Relaxed structures from a DFT study of one impact of a neutral 15 eV Ar atom on initially bare Cu(111), after adding 9.1 Cl per nm²; incident along the normal, aimed at a point 0.1 Å from the highest Cu atom, on a line that passes 1.83 Å from Cl 1.6 Å above the top and 1.97 Å from Cl 1.6 Å above the top

They can include metastable forms, forms that only their symmetry keeps from distorting, and reference structures, such as a clean host or a free molecule. Many lattices were held, and may come from another functional. Learned potentials proposed many of the starting structures, and made any amorphous part.

A slab after an impact (18 Cl and 180 Cu atoms), relaxed in r2SCAN with the first 36 atoms held:
198
Lattice="13.0813 7.5525 0 -13.0813 7.5525 0 0 0 24.1" pbc="T T F"
Cu 0.727 1.259 2
Cu -1.453 2.518 2
Cu 2.907 2.518 2
Cu -3.634 3.776 2
Cu 0.727 3.776 2
Cu 5.087 3.776 2
Cu -5.814 5.035 2
Cu -1.453 5.035 2
Cu 2.907 5.035 2
Cu 7.267 5.035 2
Cu -7.994 6.294 2
Cu -3.634 6.294 2
Cu 0.727 6.294 2
Cu 5.087 6.294 2
Cu 9.448 6.294 2
Cu -10.174 7.553 2
Cu -5.814 7.553 2
Cu -1.453 7.553 2
Cu 2.907 7.553 2
Cu 7.267 7.553 2
Cu 11.628 7.553 2
Cu -7.994 8.811 2
Cu -3.634 8.811 2
Cu 0.727 8.811 2
Cu 5.087 8.811 2
Cu 9.448 8.811 2
Cu -5.814 10.07 2
Cu -1.453 10.07 2
Cu 2.907 10.07 2
Cu 7.267 10.07 2
Cu -3.634 11.329 2
Cu 0.727 11.329 2
Cu 5.087 11.329 2
Cu -1.453 12.588 2
Cu 2.907 12.588 2
Cu 0.727 13.846 2
Cu 1.449 2.515 4.038
Cu -5.09 3.76 4.04
Cu 3.64 3.77 4.039
Cu -2.902 5.032 4.034
Cu 1.457 5.038 4.042
Cu 5.812 5.035 4.045
Cu -9.446 6.294 4.043
Cu -5.088 6.284 4.037
Cu -0.717 6.3 4.041
Cu 3.631 6.292 4.046
Cu 7.994 6.296 4.042
Cu -11.632 7.541 4.032
Cu -7.261 7.546 4.047
Cu -2.903 7.548 4.033
Cu 5.813 7.552 4.043
Cu 10.178 7.552 4.048
Cu -9.447 8.806 4.033
Cu -5.09 8.816 4.037
Cu -0.719 8.808 4.048
Cu 3.633 8.809 4.043
Cu -7.262 10.069 4.045
Cu -2.906 10.069 4.036
Cu 1.458 10.069 4.049
Cu 5.809 10.071 4.045
Cu -5.093 11.329 4.036
Cu -0.726 11.322 4.04
Cu 3.636 11.332 4.045
Cu -2.907 12.587 4.041
Cu 1.453 12.578 4.049
Cu -0.727 13.848 4.042
Cu -0.729 1.26 4.054
Cu -2.906 2.517 4.056
Cu -0.723 3.775 4.051
Cu -7.262 5.031 4.051
Cu 1.459 7.555 4.059
Cu 7.998 8.809 4.052
Cu -4.367 7.545 6.044
Cu -10.904 8.792 6.047
Cu 0.007 2.52 6.084
Cu -2.177 3.782 6.081
Cu 2.185 3.775 6.058
Cu -8.713 5.038 6.073
Cu -4.353 5.012 6.05
Cu 0.011 5.041 6.075
Cu 4.358 5.026 6.067
Cu 8.725 5.038 6.062
Cu -6.533 6.284 6.088
Cu -2.168 6.296 6.055
Cu 2.181 6.295 6.096
Cu 6.543 6.292 6.064
Cu 0.014 7.548 6.091
Cu 4.36 7.546 6.076
Cu 8.731 7.55 6.093
Cu -8.711 7.551 6.071
Cu -6.53 8.807 6.081
Cu -2.173 8.803 6.054
Cu 2.19 8.807 6.094
Cu 6.543 8.811 6.072
Cu 10.9 8.808 6.093
Cu -8.716 10.049 6.06
Cu -4.366 10.078 6.063
Cu 0.012 10.065 6.081
Cu 4.354 10.067 6.065
Cu 8.726 10.056 6.093
Cu -6.536 11.32 6.069
Cu -2.183 11.316 6.071
Cu 2.187 11.32 6.094
Cu 6.554 11.312 6.073
Cu -0.001 12.568 6.066
Cu -2.169 13.835 6.073
Cu 2.181 13.837 6.065
Cu 0 15.099 6.061
Cu 0.717 1.246 8.127
Cu -1.453 2.522 8.127
Cu 2.893 2.492 8.081
Cu -3.622 3.741 8.148
Cu 5.084 3.743 8.094
Cu 0.752 3.791 8.126
Cu -5.784 5.004 8.133
Cu 7.278 5.016 8.105
Cu -1.438 5.054 8.131
Cu 2.905 5.055 8.149
Cu -3.635 6.283 8.06
Cu 5.089 6.267 8.121
Cu 9.484 6.28 8.136
Cu -10.171 7.525 8.108
Cu -5.826 7.546 8.146
Cu 11.627 7.547 8.126
Cu -1.418 7.558 8.135
Cu 7.275 7.555 8.119
Cu -3.645 8.796 8.066
Cu 5.09 8.814 8.105
Cu -1.44 10.053 8.122
Cu -3.646 11.337 8.131
Cu 5.096 11.323 8.088
Cu -1.442 12.541 8.128
Cu 2.925 12.593 8.136
Cu 0.716 13.829 8.085
Cu -7.99 6.309 8.156
Cu 0.724 6.274 8.184
Cu 2.941 7.544 8.172
Cu -7.968 8.801 8.152
Cu 0.747 8.815 8.155
Cu 9.452 8.801 8.222
Cu 7.304 10.041 8.162
Cu -5.819 10.066 8.17
Cu 2.917 10.053 8.181
Cu 0.746 11.324 8.163
Cu 3.621 3.732 10.059
Cu -0.728 3.821 10.122
Cu -7.229 5.013 10.097
Cu 5.818 5.009 10.108
Cu -2.888 5.059 10.091
Cu 7.991 6.235 10.078
Cu -5.078 6.266 10.138
Cu -2.923 7.533 10.059
Cu 5.835 7.514 10.099
Cu -11.649 7.575 10.12
Cu 1.492 7.581 10.116
Cu -9.5 8.805 10.079
Cu -2.889 10.022 10.059
Cu 5.805 10.058 10.094
Cu -0.71 13.856 10.11
Cu -0.715 1.255 10.159
Cu 1.445 2.503 10.153
Cu -5.075 8.797 10.177
Cu -0.742 8.793 10.238
Cu -0.718 11.342 10.227
Cu 3.663 11.344 10.161
Cu -2.906 12.539 10.221
Cu 1.459 12.598 10.152
Cu -2.901 2.538 10.293
Cu -5.065 3.76 10.273
Cu 3.652 6.234 10.323
Cu -9.446 6.302 10.267
Cu -0.706 6.317 10.328
Cu 10.147 7.505 10.265
Cu 3.665 8.787 10.265
Cu 7.973 8.77 10.342
Cu -7.294 10.04 10.267
Cu 1.491 10.08 10.264
Cu -5.051 11.292 10.26
Cu 1.458 5.04 10.356
Cu -7.269 7.547 10.354
Cl -2.023 1.194 12.027
Cl 0.366 3.3 12.025
Cl 6.482 3.999 12.005
Cl 4.742 7.398 12.042
Cl -5.446 7.471 12.027
Cl -0.095 10.088 12.043
Cl 6.899 10.122 12.043
Cl -1.582 13.053 12.028
Cl 1.724 13.954 12.018
Cl -3.433 4.214 12.067
Cl 3.312 4.476 12.083
Cl -8.158 5.458 12.055
Cl 1.096 6.736 12.102
Cl 8.283 7.046 12.088
Cl -2.016 7.294 12.052
Cl -8.546 8.793 12.061
Cl 3.117 10.225 12.056
Cl -3.634 10.468 12.068
